We ran r²SCAN on Au₅Cu₄Fe (P4/mmm) and found that its product of resistivity and electron mean free path along the least favourable axis is 20.8 ×10⁻¹⁶ Ω m².
We ran r²SCAN on In₃MgBa₂ (Fmmm) and found that its product of resistivity and electron mean free path along the least favourable axis is 61.4 ×10⁻¹⁶ Ω m².
When Cu₂Sr₃O₆ (I4/mmm) is calculated with r²SCAN, the product of resistivity and electron mean free path along the least favourable axis is 183 ×10⁻¹⁶ Ω m².
When Nb6PtC4 (Cmcm) is calculated with r²SCAN, the product of resistivity and electron mean free path along the least favourable axis is 31.7 ×10⁻¹⁶ Ω m².
When La2RuPt3Al4 (P-4m2) is calculated with r²SCAN, the product of resistivity and electron mean free path along the least favourable axis is 25.9 ×10⁻¹⁶ Ω m².
We ran r²SCAN on Pt₂PdCr (P4/mmm) and found that its product of resistivity and electron mean free path along the least favourable axis is 6.92 ×10⁻¹⁶ Ω m².
We ran r²SCAN on PtCoVNb (Pmmm) and found that its product of resistivity and electron mean free path along the least favourable axis is 13.2 ×10⁻¹⁶ Ω m².
We ran r²SCAN on InZnNbMg (Pmmm) and found that its product of resistivity and electron mean free path along the least favourable axis is 21.7 ×10⁻¹⁶ Ω m².
When V6FeCo (P4/mmm) is calculated with r²SCAN, the product of resistivity and electron mean free path along the least favourable axis is 15.9 ×10⁻¹⁶ Ω m² and the transport spin polarization is -35 %.
We ran r²SCAN on SnPd₄Sb (C2/m) and found that its product of resistivity and electron mean free path along the least favourable axis is 15.0 ×10⁻¹⁶ Ω m².
When Os₂Nb₂La (I4/mmm) is calculated with r²SCAN, the product of resistivity and electron mean free path along the least favourable axis is 17.1 ×10⁻¹⁶ Ω m².
We ran r²SCAN on Ni₂B (I4/mcm) and found that its product of resistivity and electron mean free path along the least favourable axis is 9.33 ×10⁻¹⁶ Ω m².
When Pd2InSe3 (P-3m1) is calculated with r²SCAN, the product of resistivity and electron mean free path along the least favourable axis is 32.1 ×10⁻¹⁶ Ω m².
When In₄AuNiSr₂ (Amm2) is calculated with r²SCAN, the product of resistivity and electron mean free path along the least favourable axis is 23.2 ×10⁻¹⁶ Ω m².
We ran r²SCAN on Al₃Ni₂Tm (P6/mmm) and found that its product of resistivity and electron mean free path along the least favourable axis is 19.5 ×10⁻¹⁶ Ω m².
When TiRuAs (Pnma) is calculated with r²SCAN, the product of resistivity and electron mean free path along the least favourable axis is 21.2 ×10⁻¹⁶ Ω m².
When Ga₅In₂Zn₄ (P1̄) is calculated with r²SCAN, the product of resistivity and electron mean free path along the least favourable axis is 14.9 ×10⁻¹⁶ Ω m².
When GaAuRh₂ (P4/mmm) is calculated with r²SCAN, the product of resistivity and electron mean free path along the least favourable axis is 14.3 ×10⁻¹⁶ Ω m².
We ran r²SCAN on Zn₁₁FeHf (C2/m) and found that its product of resistivity and electron mean free path along the least favourable axis is 34.1 ×10⁻¹⁶ Ω m².
When NiHfAs (Pnma) is calculated with r²SCAN, the product of resistivity and electron mean free path along the least favourable axis is 26.4 ×10⁻¹⁶ Ω m².
We ran r²SCAN on Hf3MoAl8 (R3m) and found that its product of resistivity and electron mean free path along the least favourable axis is 22.5 ×10⁻¹⁶ Ω m².
We ran r²SCAN on Y3RhIn3Sn2 (P-62m) and found that its product of resistivity and electron mean free path along the least favourable axis is 35.1 ×10⁻¹⁶ Ω m².
When Mn2S3 (R-3) is calculated with r²SCAN, the product of resistivity and electron mean free path along the least favourable axis is 79.6 ×10⁻¹⁶ Ω m².
When AlCrTi (Amm2) is calculated with r²SCAN, the product of resistivity and electron mean free path along the least favourable axis is 52.7 ×10⁻¹⁶ Ω m².
When Sc₈C₃S₄F (R3̄m) is calculated with r²SCAN, the product of resistivity and electron mean free path along the least favourable axis is 26.2 ×10⁻¹⁶ Ω m².
When BiP5 (P21/m) is calculated with r²SCAN, the product of resistivity and electron mean free path along the least favourable axis is 946 ×10⁻¹⁶ Ω m².
We ran r²SCAN on Mo₂Sc₅ (I4/mmm) and found that its product of resistivity and electron mean free path along the least favourable axis is 281 ×10⁻¹⁶ Ω m².
When ZnMgScLa (P4mm) is calculated with r²SCAN, the product of resistivity and electron mean free path along the least favourable axis is 23.8 ×10⁻¹⁶ Ω m² and the transport spin polarization is -34 %.
When ordered Hf₀.₈Zr₀.₂Ru (P4/mmm) is calculated with r²SCAN, the product of resistivity and electron mean free path along the least favourable axis is 25.7 ×10⁻¹⁶ Ω m².
When Al₂IrLa₈ (C2/m) is calculated with r²SCAN, the product of resistivity and electron mean free path along the least favourable axis is 31.2 ×10⁻¹⁶ Ω m².
We ran r²SCAN on PtPd₁₄Ni (Amm2) and found that its product of resistivity and electron mean free path along the least favourable axis is 12.8 ×10⁻¹⁶ Ω m² and its transport spin polarization is 23 %.
When ZnPdBaSi₂ (I4̄m2) is calculated with r²SCAN, the product of resistivity and electron mean free path along the least favourable axis is 15.4 ×10⁻¹⁶ Ω m².